Computed values

crystal & space group & case & theory & remark & result \\
\hline
TiMo & Cmmm & (001) in-plane biaxial strain of -1% & PET-OMat-S (machine-learned potential) & - & energy relative to the unstrained cell 1.859 meV/atom; mean in-plane stress, positive in tension -1.875 GPa \\
HfFeSe & F-43m & +2.4% uniaxial strain along [111] & LDA & doubtful: it includes the strain energy of another functional's geometry & energy relative to the unstrained cell 7.938 meV/atom \\
Sn3Se2Te & P-3m1 & -0.75% biaxial strain in the (0001) plane & PBE & - & energy relative to the unstrained cell 0.732 meV/atom; mean in-plane stress, positive in tension -0.528 GPa \\
Re$_4$As$_6$S$_3$ & R3m & under uniaxial strain of +2% in the [11$\bar{2}$0] direction, other dimensions fixed & PBEsol & - & energy relative to the unstrained cell 3.903 meV/atom; uniaxial stress, positive in tension 3.530 GPa \\